Calculated properties

An O atom (bonded to 2 In and 2 Zn; 3.56 Å from the defect) at interstitial H (charge -1; as a hydroxyl; nearest metals In at 2.3 Å, In at 2.5 Å, Zn at 2.5 Å, Zn at 2.6 Å and Zn at 2.7 Å) in amorphous oxide with a metal composition of In:Ga:Zn = 2:1:3 was studied in LAK on r²SCAN geometries (remark: such values missed their lab check; a learned potential made the glass; metals trap two of the electrons, and in HSE06 such forms are almost never as stable as charge +1), where its quadrupole coupling C_Q of ¹⁷O equals 3.11 MHz. Within r²SCAN ΔSCF on HSE06 geometries, a Ga atom (bonded to 3 O at 1.87 to 1.91 Å and 1 N at 1.90 Å; bonded to the added N; 2.6 Å into the amorphous InGaZn4O7 from the interface) at an O vacancy with added N (charge -1; 0.9 Å into the amorphous InGaZn4O7 from the interface) in a stack of bilayer of a-Al2O3 on top of a-InGaZn4O7 (remark: atoms' shifts narrowly missed their lab check; one small model of the interface) is found to have a core-level Ga 2p binding-energy shift (relative to the same atom without the defect) of -0.86 eV.